NbV2TiO8 (Pmmm, No. 47) was studied in PBE, where its a equals 2.956 Å, its lattice parameter b equals 6.574 Å, its c-axis length equals 6.636 Å, its ρ_calc equals 4.772 g/cm3 and its average distance from each atom to its closest neighbor equals 1.973 Å.

Within PBEsol, an atomically thin sheet of hafnium diselenide is found to have a computed bandgap of 0.6 eV.